{"compound": "Mg6Te5S", "space_group": "Pm, #6", "method": "DFT (r2SCAN)", "average distance d_avg from S to the 4 nearest atoms [angstrom]": 2.538, "average distance d_avg from Te to the 4 nearest atoms [angstrom]": 2.787}
{"compound": "HgCd2Se2S", "space_group": "Cm, #8", "method": "DFT (r2SCAN)", "average distance d_avg from S to the 4 nearest atoms [angstrom]": 2.567}
{"compound": "Cu2ZrS3", "space_group": "C2/m", "method": "hybrid DFT (HSE06)", "average distance d_avg from S to the 4 nearest atoms [angstrom]": 2.451}
{"compound": "La4Se3SPo2", "space_group": "Cm, #8", "method": "DFT (PBEsol)", "average distance d_avg from S to the 4 nearest atoms [angstrom]": 2.867, "average distance d_avg from Se to the 4 nearest atoms [angstrom]": 2.921}